With DFT (r2SCAN), we obtain for an O atom (bonded to 2 Ga and 1 Zn; 2.87 Å from the defect) at an O vacancy holding one H (charge +1; as H on metal; the missing O was bonded to 2 Ga and 2 Zn; nearest metals Zn at 1.8 Å, Ga at 1.9 Å, Ga at 2.4 Å, Zn at 2.4 Å and Ga at 3.5 Å) in amorphous In-Ga-Zn oxide (In:Ga:Zn = 1:3:6) (remark: such values missed their lab check; a learned potential made the glass) a ¹⁷O C_Q of 5.78 MHz and an EFG asymmetry parameter η of 0.38.

Calculations on an O atom (bonded to 3 Ga; 3.06 Å from the defect) at an O vacancy holding one H (charge +1; as H on metal; the missing O was bonded to 3 Ga; nearest metals Ga at 1.9 Å, Ga at 2.1 Å, Ga at 2.4 Å, Ga at 3.4 Å and Ga at 3.6 Å) in amorphous indium-gallium oxide (1:5 In:Ga) with HSE06 on r²SCAN geometries (remark: such values missed their lab check; a learned potential made the glass; includes a lasting rearrangement of the glass) yield a ¹⁷O C_Q of 6.59 MHz.

With HSE06 on r²SCAN geometries, we obtain for an O atom (bonded to 2 Ga and 1 Zn; 2.79 Å from the defect) at interstitial H (charge -1; as H on metal; nearest metals Ga at 1.7 Å, Ga at 1.8 Å, Zn at 2.7 Å, Zn at 3.0 Å and Ga at 3.1 Å) in amorphous Ga-Zn oxide (Ga:Zn = 2:1) (remark: such values missed their lab check; a learned potential made the glass; usually not the lowest form at this charge) a ¹⁷O C_Q of 6.01 MHz.

Calculations on an O atom (of a hydroxyl; neighbours Ga at 1.86 Å (which has 4 O), Zn at 2.00 Å (4 O); H at 0.975 Å; 0.97 Å from the defect) at interstitial H (charge +1; as a hydroxyl; nearest metals Ga at 2.4 Å, Zn at 2.4 Å, Ga at 2.9 Å, Zn at 3.0 Å and In at 3.3 Å) in amorphous In-Ga-Zn oxide (In:Ga:Zn = 2:1:2) with LAK on r²SCAN geometries (remark: such values missed their lab check; a learned potential made the glass) yield a ¹⁷O C_Q of -6.43 MHz and an EFG asymmetry parameter η of 0.72.

Calculations on an O atom (neighbours Ga at 1.82 Å (which has 4 O), Ga at 1.93 Å (5 O), In at 2.09 Å (6 O); 2.7 Å from the defect) at an O vacancy holding one H (charge -1; as H on metal; the missing O was bonded to 1 In and 2 Ga; nearest metals Ga at 1.7 Å, Ga at 1.9 Å, In at 1.9 Å, In at 3.2 Å and In at 3.3 Å) in amorphous indium-gallium oxide (2:1 In:Ga) with DFT (r2SCAN) (remark: such values missed their lab check; a learned potential made the glass; it may ionize in a larger cell; metals trap two of the electrons, and in HSE06 such forms are almost never as stable as charge +1) yield a ¹⁷O C_Q of 5.39 MHz and an EFG asymmetry parameter η of 0.17.

Calculations on an O atom (bonded to 2 In and 2 Zn; 3.22 Å from the defect) at an O vacancy holding one H (charge +1; as H on metal; the missing O was bonded to 1 In, 1 Ga and 1 Zn; nearest metals Ga at 1.7 Å, Zn at 1.8 Å, In at 2.3 Å, Zn at 3.4 Å and In at 3.5 Å) in amorphous 5:1:3 indium-gallium-zinc oxide with LAK on r²SCAN geometries (remark: such values missed their lab check; a learned potential made the glass) yield a ¹⁷O C_Q of 2.98 MHz.

With LAK on r²SCAN geometries, we obtain for an O atom (bonded to 4 In; 3.21 Å from the defect) at an O vacancy (charge 0; the missing O was bonded to 4 In; nearest metals In at 1.7 Å, In at 2.2 Å, In at 2.4 Å, In at 2.8 Å and In at 3.3 Å) in amorphous indium-gallium oxide (3:1 In:Ga) (remark: such values missed their lab check; a learned potential made the glass; it may ionize in a larger cell) a ¹⁷O C_Q of 2.45 MHz.

Calculations on an O atom (bonded to 3 Ga; to 1 In and 2 Ga without the defect; 3.50 Å from the defect) at an O vacancy holding two H (charge +2; as one H on metal and a hydroxyl; the missing O was bonded to 2 In and 1 Ga; nearest metals Ga at 1.9 Å, In at 2.3 Å, In at 2.4 Å, In at 3.4 Å and Ga at 3.5 Å) in amorphous indium-gallium oxide (1:2 In:Ga) with LAK on r²SCAN geometries (remark: such values missed their lab check; a learned potential made the glass; includes a lasting rearrangement of the glass) yield a ¹⁷O C_Q of 4.43 MHz.

Calculations on an O atom (bonded to 4 In at 2.16 to 2.35 Å) in amorphous 3:1:1 indium-gallium-zinc oxide (quenched, defect-free, sample ID 8) with r²SCAN with semicore states (remark: such values missed their lab check; a learned potential made the glass) yield a ¹⁷O C_Q of 3.26 MHz.

With r²SCAN with semicore states, we obtain for an O atom (bonded to 1 In, 1 Ga and 1 Zn at 1.90 to 2.15 Å) in amorphous In-Ga-Zn oxide (In:Ga:Zn = 2:3:1) (defect-free, quenched sample 3) (remark: such values missed their lab check; a learned potential made the glass) a ¹⁷O C_Q of 2.90 MHz.

Calculations on an O atom (bonded to 2 In and 1 Ga at 1.82 to 2.22 Å) in amorphous 3:2:1 indium-gallium-zinc oxide (quenched, defect-free, sample ID 7) with r²SCAN with semicore states (remark: such values missed their lab check; a learned potential made the glass; the sign means little, as η is near 1) yield a ¹⁷O C_Q of -4.93 MHz.

Calculations on an O atom (bonded to 1 In and 2 Ga; 3.37 Å from the defect) at interstitial H (charge +1; as a hydroxyl; nearest metals Zn at 2.3 Å, Zn at 2.6 Å, In at 2.7 Å, Ga at 2.7 Å and Zn at 2.7 Å) in a-InGaZnO4 cooled at a rate of 270 × 10¹² K/s with LAK on r²SCAN geometries (remark: such values missed their lab check; a learned potential made the glass) yield a ¹⁷O C_Q of 3.72 MHz.

With HSE06 on r²SCAN geometries, we obtain for an O atom (bonded to 3 Ga and 1 Zn; 3.03 Å from the defect) at interstitial H (charge -1; as H on metal; nearest metals In at 1.8 Å, In at 3.0 Å, Ga at 3.1 Å, Ga at 3.2 Å and Ga at 3.2 Å) in amorphous 1:4:1 indium-gallium-zinc oxide (remark: such values missed their lab check; a learned potential made the glass; usually not the lowest form at this charge; includes a lasting rearrangement of the glass) a ¹⁷O C_Q of -2.00 MHz.

With HSE06 on r²SCAN geometries, we obtain for an O atom (bonded to 1 Ga and 3 Zn; 2.95 Å from the defect) at interstitial H (charge +1; as a hydroxyl; nearest metals Ga at 2.4 Å, Zn at 2.5 Å, Ga at 2.6 Å, Zn at 3.1 Å and Zn at 3.1 Å) in amorphous gallium-zinc oxide (1:1 Ga:Zn) (remark: such values missed their lab check; a learned potential made the glass; includes a lasting rearrangement of the glass) a ¹⁷O C_Q of 1.96 MHz.

With HSE06 on r²SCAN geometries, we obtain for an O atom (neighbours Ga at 1.86 Å (which has 4 O), Ga at 1.96 Å (4 O), In at 2.06 Å (6 O); 3.01 Å from the defect) at an O vacancy with one H 2.1 Å away (charge -1; as H on metal; the missing O was bonded to 2 In and 1 Ga; the metals nearest to the vacant site are Ga at 1.6 Å, In at 2.0 Å, In at 2.2 Å, In at 3.7 Å and Ga at 3.7 Å) in amorphous indium-gallium oxide (1:1 In:Ga) (remark: such values missed their lab check; a learned potential made the glass; it may ionize in a larger cell; metals trap two of the electrons, and in HSE06 such forms are almost never as stable as charge +1) a ¹⁷O C_Q of 6.04 MHz and an EFG asymmetry parameter η of 0.28.

Calculations on an O atom (bonded to 2 In and 1 Ga; 2.83 Å from the defect) at an O vacancy with two H 3.6 and 3.9 Å away (charge +2; as one H on metal and a hydroxyl; the missing O was bonded to 1 In and 3 Zn; the metals nearest to the vacant site are Zn at 1.7 Å, Zn at 2.2 Å, Zn at 2.2 Å, In at 2.5 Å and Zn at 3.0 Å) in amorphous 2:1:3 indium-gallium-zinc oxide with LAK on r²SCAN geometries (remark: such values missed their lab check; a learned potential made the glass) yield a ¹⁷O C_Q of 2.66 MHz.